[MACE-MPA-0 (machine-learned potential)] tetragonal La6SnBi [P4/mmm], Ga incorporated on the Sn sublattice, 1 of 4 replaced: ΔE_sub = 0.97 eV